First-principles data

Crystal  Symmetry  Case  Theory  Remark  Result
GaAl3P3As  R3m  on the lattice of GaAl3P3Sb  DFT-LDA  -  directionally averaged hole effective mass (harmonic mean) 0.260 m₀; VRH shear modulus G 47.17 GPa; modulus of elasticity (Hill average) 113.9 GPa; elastic stiffness c11 134.8 GPa; elastic stiffness c12 33.66 GPa
K2RuH6  P-3m1  -  DFT (PBEsol)  doubtful  directionally averaged hole effective mass (harmonic mean) 7.423 m₀